First-principles data

When In on the P site (In_{P}) in ZB InP (M_tot = 2 μ_B at q = +2, M_tot = 3 μ_B at q = +1) is calculated with r2SCAN (remark: the spin is unsure), the ΔQ in the one-dimensional configuration coordinate diagram (+2/+1) is 3.25 amu^½ Å and the largest atom displacement on changing charge state, +2/+1 is 0.15 angstrom. When the etch step CH2F2(g) → CH2F (on 1 O and 1 Sr) + F (on 2 Sr), with the surface's Ti-O and Sr-O parted (CH2F2 breaking its C-F bond) on tetragonal SrTiO₃(001) (clean, SrO-terminated) (1.21 nm² slab cell) is calculated with HSE06-D3(BJ)//r2SCAN+rVV10 (remark: not checked against measurements), the adsorption energy before reaction (negative if bound) is -0.54 eV and the ΔE from the separated reactants to the product is -2.33 eV. When an O atom (bonded to 3 Ga; 2.37 Å from the defect) at an O vacancy (charge +2; the missing O was bonded to 3 Ga; nearest metals Ga at 1.8 Å, Ga at 2.0 Å, Ga at 2.3 Å, Ga at 2.5 Å and Ga at 3.2 Å) in a-InGaO (In:Ga = 1:5) is calculated with LAK on r2SCAN geometries (remark: such values missed their lab check; a learned potential made the glass; includes a lasting rearrangement of the glass), the NQCC C_Q for ¹⁷O is 4.47 MHz. We ran harmonic transition-state theory on RPBE//rev-vdW-DF2 on the reaction SiHSi* → SiH* + Si* on Rh(100) (remark: an adsorbate has partly split) and found that its log10 of the rate constant of the forward reaction in s⁻¹ at 200 °C is 1.6, its log10 of the rate constant of the forward reaction in s⁻¹ at 300 °C is 3.6 and its log10 of the rate constant of the forward reaction in s⁻¹ at 400 °C is 5.0. When the Al–H complex (Al_{Si}–Hᵢ) in 3C-SiC (3C polytype, charge 0, Cs symmetry, local vibrational mode: the highest of 3, mainly a stretch of C-H) is calculated with PBEsol at r2SCAN's lattice (remark: rough, as the stretch pulls hard on its neighbours), the ω_harm is 2617 cm^-1. We ran r2SCAN+rVV10 on the reaction P-O + CH3OH → P-OCH3 + H-O of one molecule with one P-O bond in Si₂₈B₆P₄O₇₅ glass (a borophosphosilicate with Si, B and P in the atomic proportions 14:3:2) (one site selected for a low-lying product, d(P–O) = 1.57 Å, ∠P–O–Si = 151°, attacked P with 4 O neighbors, leaving O with 1 P and 1 Si) (remark: the glass is a bond-switching model; the highest of 2 saddles; the H passes by way of another atom; a higher saddle may lie on the way) and found that its zero-point vibrational energy (ZPVE) correction to the saddle-point energy relative to the free molecule and the gas-free glass is -0.01 eV. When the reaction CBr4(g) → CBr3* + Br* (dissociative adsorption; CBr3 goes to the In atom and Br to the As atom) at two bonded surface atoms (bare In and bare As) on clean InAs (110) (in-plane supercell area 1.57 nm²) is calculated with transition-state theory on r2SCAN+rVV10 (remark: this method missed its lab check on barriers; other bonds change too; the saddle may be that of another motion), the log10 of the reaction rate per free site in s⁻¹ from the gas at 1 Torr and 400 °C is 3.6, the log10 of the reaction rate per free site in s⁻¹ from the gas at 1 Torr and 550 °C is 3.4 and the log10 of the reaction rate per free site in s⁻¹ from the gas at 1 Torr and 700 °C is 3.2. When gaseous TiO (name: titanium monoxide) is calculated with r2SCAN-D4//ωB97X-D3(BJ), the AEA is 0.93 eV. We ran PBEsol ΔSCF on r2SCAN+rVV10 geometries on a C atom (in C8H20N2Si; bonded to 3 H and C; C-C 1.53 Å; one of 3 alike) of reacted SiH2(NHtBu)2 (split into C8H21N2Si (on Ru) and H (on Ru)) on bare Ru(0001) (coverage 0.63 per nm²) (remark: not checked against measurements; other products may be lower; a charge-transfer final state, so the main line may lie higher) and found that its core-level C 1s binding-energy shift (relative to C bonded to 3 H and C in gaseous SiH2(NHtBu)2, after adding the adsorbate-free surface's work function) is -0.38 eV. When the Si–Si complex (Si_{Hf}–Si_{Hf}) in HfSiO₄ (space group I4₁/amd) (charge -1, spin 1/2, about C1 symmetry, nucleus: O with 2 Si at 1.66 to 1.68 Å and 1 Hf at 2.51 Å, 2.9 Å from the atom with the most spin) is calculated with HSE06 (remark: this charge is never the stable one), the ¹⁷O principal hyperfine coupling constant (smallest in magnitude) is -39.3 MHz, the oxygen-17 hyperfine interaction tensor eigenvalue with the middle absolute value is -39.6 MHz, the oxygen-17 hyperfine interaction tensor eigenvalue farthest from zero is -54.9 MHz and the core-polarisation term of the isotropic ¹⁷O HFCC is 3.23 MHz. We ran transition-state theory on ωB97M-V//r2SCAN+rVV10 on the reaction O-Mn(C5H5)* + H2O → O-Mn(OH)* + CpH (co-reactant's ligand exchange; following O-H* + MnCp2 → O-Mn(C5H5)* + CpH; the grafted Mn is bonded to one O and one OH of the surface) on OH-terminated α-cristobalite SiO₂(101), 4.9 single SiOH/nm² (in-plane supercell area 1.63 nm²) (remark: r2SCAN+rVV10 missed its lab check on barriers; a lower path may exist; the products lie above the transition state; the reference surface isn't in its lowest form; the reference surface relaxed to a lower form) and found that its log10 of the reaction rate per free site in s⁻¹ from the gas at 1 Torr and 100 °C is 1.0, its log10 of the reaction rate per free site in s⁻¹ from the gas at 1 Torr and 200 °C is 1.1, its log10 of the reaction rate per free site in s⁻¹ from the gas at 1 Torr and 300 °C is 1.2, its log10 of the reaction rate per free site in s⁻¹ from the gas at 1 Torr and 400 °C is 1.3, its log10 of the rate constant in s⁻¹ from the adsorbed state at 100 °C is 3.1 and its log10 of the rate constant in s⁻¹ from the adsorbed state at 200 °C is 5.1. We ran LC-ωPBE-D3(BJ)/SMD//B3LYP-D4 on the Si-Si bond-breaking attack of OH⁻(aq) on the Si(SiH₃)(OH)₂-SiH₃ cluster model of silicon (1 explicit waters beyond the reactants, c(etchant) = 1 mol/L, associative) (remark: this method missed its lab check; with so few waters the separated reactants lie too high, so the etchant seems too reactive) and found that its Gibbs energy change ΔG for forming the prereaction complex from the separated reactants at 25 °C is -23.2 kJ mol⁻¹, its ΔG_TS1 vs. isolated reactants (Si–O bond making plus 2 H transfers, T = 25 °C) is 18.7 kJ mol⁻¹, its ΔG(INT1, adduct) at 25 °C relative to separated reactants is -11.7 kJ mol⁻¹, its relative Gibbs energy of TS2 (Si-Si cleavage, 25 °C, separated reactants = 0) is 1.6 kJ mol⁻¹, its Gibbs energy of the 2nd intermediate with respect to the infinitely separated reactants at 25 °C (bond ruptured, new group attached to the centre) is -30.1 kJ mol⁻¹ and its ΔG(TS3, H transfer) vs. separated reactants at 25 °C is -23.2 kJ mol⁻¹. When cubic SrTiO₃ (Pm-3m) doped with W on 3.7% of the Ti sites (6.2×10²⁰ cm⁻³) (periodic dopants in charge state q = 0, undoped lattice parameters from r2SCAN, w/o SOC) is calculated with r2SCAN (remark: not checked against measurements), the energy of the lowest split conduction-band-edge level in the doped crystal relative to the undoped edge is -0.046 eV, the CB-edge spectral weight in the lowest split level is 70 %, the doping-induced shift of the second-lowest level of the split conduction band edge is 0.114 eV and the spectral weight of the second-lowest level formed by splitting of the conduction band edge Ec is 28 %. When the etch step (*NH)(*O)Si(OH)2 + H2O(g) → (*NH)Si(OH)3 + *OH (H2O breaking the Si-O back bond; once the site has reacted with 1 H2O) on non-crystalline Si₂N₂O with functional groups at areal densities of 1.7 nm⁻² (NH₂), 3.4 nm⁻² (OH) and 3.4 nm⁻² (NH) (initial d(Si-O) = 1.62, 1.63, 1.66 Å and d(Si-N) = 1.71 Å at the reacting Si, 1.66 Å bond broken, cell area 1.18 nm²) is calculated with r2SCAN+rVV10 (remark: its edge-sharing tetrahedra may be unusually reactive; one patch of a glass that a learned potential made; one site of one small amorphous model; the surface is metastable, as it has a lower form), the new Si-O bond length in the product is 1.64 angstrom and the new O-H bond length in the product is 0.97 angstrom. We ran r2SCAN on an N vacancy with added F near the interface of Si₃N₄ on the polar faces of Al₀.₂₅Ga₀.₇₅N (d = 1.2 Å into a-Si₃N₄ from the metal-polar (0001) Al₀.₂₅Ga₀.₇₅N interface (#1)) (remark: one site in one model; the same calculation in HSE06 missed its lab check) and found that its +2/0 CTL relative to the Al₀.₂₅Ga₀.₇₅N VBM is 1.90 eV. We ran r2SCAN on the bcc/hcp V(110)/Ru(0001) heterointerface (ordered bottom → top, strained ≤2.5%, close-packed directions in parallel) (remark: an idealized interface) and found that its net Bader charge per unit area of the lower V is 6.1 e/nm² and its σ_Bader(Ru, top) is -6.1 e/nm².